DFT results

1. Ca₂PdSr in Pnma, No. 62: r2SCAN plasma frequency 2.26 eV, rms Fermi velocity ⟨v_F²⟩^(1/2) 3.77 ×10⁵ m/s, ρλ 38.3 ×10⁻¹⁶ Ω m², minimum plasma frequency 1.85 eV, plasma frequency along the direction where it is highest 2.70 eV, ρλ product along the best axis 27.4 ×10⁻¹⁶ Ω m²
2. RbAmO2 in P63/mmc: r2SCAN absorption cross section per unit volume of a small sphere in water from 400 to 700 nm 5.0 μm²/μm³, absorption cross section per unit volume of a small sphere in water from 700 to 1350 nm 3.3 μm²/μm³
3. AsCrO₆Sr in P312, No. 149: r²SCAN + spin-orbit coupling Cr orbital magnetic moment (spin quantization axis along c) -0.006 Bohr magnetons, orbital magnetic moment of chromium with spins along [1 1̄ 0] -0.022 Bohr magnetons
4. FeMo₄Zr₉ in P6₃/mmc, No. 194: r2SCAN calculated band gap 0.0 eV
5. Br₄Na₂Pt in I4/mmm, No. 139: r²SCAN+rVV10 ⟨q_Bader⟩(Na) 0.89 e, ⟨q_Bader⟩(Pt) 0.30 e, ⟨q_Bader⟩(Br) -0.52 e
6. Ca₃NiSb₃ in C2/m, No. 12: r²SCAN+rVV10 enthalpy of formation -0.9 eV per atom
7. CuLi₃O₂ in Ibam, No. 72: HSE06 calculated lowest direct bandgap 3.14 eV, calculated band gap including spin-orbit coupling 3.13 eV
8. AlIrY₂ in P2₁/m, No. 11: r2SCAN plasma frequency 3.10 eV, rms Fermi velocity ⟨v_F²⟩^(1/2) 3.56 ×10⁵ m/s, ρλ 19.6 ×10⁻¹⁶ Ω m², minimum plasma frequency 2.47 eV, plasma frequency along the direction where it is highest 4.01 eV, ρλ product along the best axis 12.5 ×10⁻¹⁶ Ω m²
9. PTe₃Zr₃ in P2₁/m, No. 11: r²SCAN+rVV10 plasma frequency 2.52 eV, rms Fermi velocity ⟨v_F²⟩^(1/2) 3.86 ×10⁵ m/s, ρλ 31.7 ×10⁻¹⁶ Ω m², minimum plasma frequency 1.22 eV, plasma frequency along the direction where it is highest 3.54 eV, ρλ product along the best axis 18.0 ×10⁻¹⁶ Ω m²
10. Ga₄LaPd₆ in P6̄m2, No. 187: r2SCAN absorption cross section per unit volume of a small sphere in water from 400 to 700 nm 18 μm²/μm³, absorption cross section per unit volume of a small sphere in water from 700 to 1350 nm 5.4 μm²/μm³
11. Cr₂Pd₈V in C2/m, No. 12: r2SCAN average QTAIM atomic volume of V 10.1 Å3, average QTAIM atomic volume of Cr 10.9 Å3, average QTAIM atomic volume of Pd 16.2 Å3
12. Hf₂SeZr in Cmcm, No. 63: r2SCAN calculated band gap including spin-orbit coupling 0.00 eV